[rev-vdW-DF2] XeF2/Pd(111), clean surface, coverage 0.95 per nm², reacted: split into Xe (on Pd) and 2 × F (on Pd), 2 Xe-F bonds opened (remark: the same calculation in r2SCAN+rVV10 missed its lab check; other products may be lower): E_ads for reactive adsorption from the gas phase (negative if exothermic) = -3.09 eV
[DFT-r2SCAN] Ru (space group P63/mmc), Ti-N pair (Ti on Ru's site and interstitial N), 96-site supercell, 4.29 Å apart, sharing 1 host neighbour, N beside 6 Ru: closest N-Ru contact = 1.98 Å
[r2SCAN+rVV10] otherwise H-terminated Si(001)-(2×1), reaction Ge2H5* + H* → GeH2* + GeH4(g) (elimination from an adsorbed fragment; the group's GeH3 leaves with the other site's H, and its Ge atom bonds to that site) at the two atoms of one dimer (Si-Ge2H5 and Si-H), lateral cell size 2.36 nm² (remark: other bonds change too): zero-point vibrational energy correction to the reaction energy with the products separated = -0.08 eV
[PBEsol ΔSCF on r2SCAN+rVV10 geometries] hydroxylated α-Al2O3(0001), with 15.3 bridging OH per nm², Si atom (in a molecule with no bond to the surface; bonded to 4 O) of intact adsorbed Si(OEt)4, coverage 0.73 per nm² (remark: its lab check passed, but had no case like this): E_B(Si 2p3/2) (adsorbate-free surface E_vac = 0, calibrated to one experimental line) = 106.87 eV
[r2SCAN+rVV10] bilayer of GaSe-type GaInS2 (S-Ga-In-S from the bottom) on SnS2 with its upper layer shifted 1/6 of the cell's long diagonal from AbC CbbC stacking, planes lettered upward from the bottom, anions in caps, common lattice by strain, AbC AccA at slide fraction 1/3 (remark: not checked against measurements): energy relative to AbC AccA stacking = 46.61 meV per unit cell, vdW gap d_vdW (atomic plane to atomic plane) = 3.494 Å, potential step (top vacuum minus bottom vacuum) = -408.3 mV
[ωB97M-V/C-PCM//B3LYP-D4] aqueous Al(OH)2(H2O)-SbH2 + HCl reaction (Al–Sb cleavage, AlSb cluster model), 3 additional explicit water molecules, 1 M preassociated etchant, incoming ligand binds to the metal first (remark: this method missed its lab check; the change with temperature is unreliable; the metal has fewer neighbors than in many solids, so may react far more easily than its film; the metal may hold too few waters; ωB97M-V's barriers on metals are below measured ones): per-bond log10 TST rate (rate in s⁻¹) for 1 M preassociated etchant at T = 80 °C = 8.2
[DFT-HSE06] cubic InAl3P4 (space group P-43m), substitutional O on the P site, atomically ordered alloy (remark: the host's gap may be too narrow; this method missed its lab check): transition level (1+/1-) above E_v = 1.47 eV, transition level (1+/1-) below E_c = 0.93 eV
[DFT-r2SCAN] diffusion of the Si self-interstitial along the coincidence interface of Si-terminated CoSi2(111) with N-terminated wurtzite AlN(000-1), periodic interface cell with 9:13 surface cells, 13.9° between the lattices, AlN strain 0.7% × 0.7% (remark: this method missed its lab check; an idealized interface; the defect's lowest form includes an antisite, and might come apart): segregation energy relative to the same defect in bulk CoSi2 (negative = favourable) = -1.60 eV
[TASK] Al-site Zn near the a-Al2O3/a-InGaZnO4 interface, within a-InGaZnO4, 0.0 Å beyond interface 1, first shell of 5 O (remark: one site in one model; shallow levels aren't counted): stable charge state at the VBM of amorphous InGaZnO4 = 1 e, thermodynamically stable charge state for E_F at the a-InGaZnO4 CBM = -1 e
[r2SCAN + transition-state theory] H_O in a-SnZnO (Sn:Zn = 1:1), averaged over sites (remark: a learned potential made the glass; not checked against measurements; in r2SCAN it would probably ionise first at some sites): log₁₀ Γ (Γ in s⁻¹), minimum-barrier hop from metal-bonded H to hydroxyl, charge +1, T = 100 °C = 2.3, log₁₀ Γ (Γ in s⁻¹), minimum-barrier hop from metal-bonded H to hydroxyl, charge +1, T = 250 °C = 5.4, log₁₀ Γ (Γ in s⁻¹), minimum-barrier hop from metal-bonded H to hydroxyl, charge +1, T = 400 °C = 7.1
[DFT-HSE06] t-HfO2, substitutional Gd on the Hf site (remark: not checked against measurements): most positive stable charge = 1 e, minimum stable charge q_min = -1 e
[transition-state theory on rev-vdW-DF2//r2SCAN+rVV10] non-crystalline HfF4, ligand transfer F* + SiHCl(CH3)2 → H* + SiFCl(CH3)2, which hands H to a top Hf atom (originally bonded to 6 F), A = 1.39 nm² per surface cell (remark: r2SCAN+rVV10 missed its lab check on barriers; one site of one small amorphous model; the products lie above the transition state): log10 of the rate per empty site in s⁻¹ for gas-phase reactant at 1 Torr crossing the barrier at 150 °C = -7.8, log10 of the rate per empty site in s⁻¹ for gas-phase reactant at 1 Torr crossing the barrier at 250 °C = -6.5, log10 of the rate per empty site in s⁻¹ for gas-phase reactant at 1 Torr crossing the barrier at 350 °C = -5.5, lg(k/s⁻¹) at 150 °C, reactant already adsorbed = -2.6, lg(k/s⁻¹) at 250 °C, reactant already adsorbed = 0.1, lg(k/s⁻¹) at 350 °C, reactant already adsorbed = 2.0
[DD-PBE0 on HSE06 geometries] HfZrO4 (space group Pc), Al on Hf's site next to N on O's site, polar orthorhombic phase, Hf and Zr in alternate (001) planes, charge -1, spin 1/2, on the O site with 2 Hf and 1 Zr at a mean 2.11 Å, about C1 symmetry, nucleus: Zr with 6 O at 2.01 to 2.34 Å and 1 N at 2.25 Å, 2.25 Å from the atom with the most spin (remark: this charge is never the stable one; the isotropic part is numerically unsure by about 3 MHz; the isotropic part lacks core polarization): a_iso(⁹¹Zr) = 8.85 MHz
[DFT-HSE06] cubic Ga7AlAs8 (space group F-43m), substitutional P on the Ga site, ordered compound, not a random alloy, Wyckoff site 4a, 4 × As at d_avg = 2.46 Å: most positive stable charge = 2 e, minimum stable charge q_min = 0.00 e
[optB88-vdW//rev-vdW-DF2] Al(CH3)2* on Al-terminated RuAl(100) at a preadsorbed Cp coverage of 3.1 nm⁻², lateral cell area: 1.61 nm² (remark: the same calculation in rev-vdW-DF2 missed its lab check on clean surfaces; an adsorbed state may be short-lived; the clean surface's cell may differ in width; it binds differently on the clean surface): adsorption energy relative to that on the clean surface (positive = destabilized) = 0.10 eV
[CCSD(T)//ωB97X-D3(BJ)] the gas-phase dissociation InMe3(NCMe) → InMe3 + MeCN, NCMe: acetonitrile (remark: not checked against measurements): BDE(0 K) = 0.48 eV